First-principles data

Formula, Case, Method, Remark, Quadrupole coupling C_Q of ¹¹⁵In [MHz], Field-gradient asymmetry η
non-crystalline InGaZnO₄ formed by cooling at 270 kelvin per picosecond, "In atom (neighbours O at 2.05, 2.09, 2.11, 2.13 and 2.16 Å; nearest metal Zn at 3.07 Å; 2.3 Å from the defect) at an O vacancy (charge +2; the missing O was bonded to 3 In and 1 Ga; nearest metals In at 2.2 Å, In at 2.3 Å, Ga at 2.3 Å, In at 2.7 Å and In at 3.4 Å)", LAK on r2SCAN geometries, "such values missed their lab check, which had only other elements; a learned potential made the glass; the structure isn't a minimum in HSE06", 286, 0.27